First-principles data

DFT (r2SCAN) gives La2FeIr4P3 (space group P-4m2) a volume of 17.0 A^3/atom.